First-principles data

Pt6GeSi2 in Cmcm by DFT-r2SCAN => calculated VBM–CBM gap 0.00 eV